Calculated properties

ScAl$_3$O$_6$ (R3) | r²SCAN | calculated energy gap: 5.74 eV
Ni$_2$Pd$_3$ (P4/mmm) | r²SCAN | calculated energy gap: 0.00 eV
Ca$_2$SnS$_4$ (I$\bar{4}$) | DD-r²SCANH with spin-orbit coupling | calculated energy gap: 4.38 eV; vs experiment: Ca2SnS4 (orthorhombic): band gap = 2.32 eV
Ba$_3$Sc$_2$Ir$_2$O$_{12}$ (Pn$\bar{3}$m) | HSE06 | calculated energy gap: 1.22 eV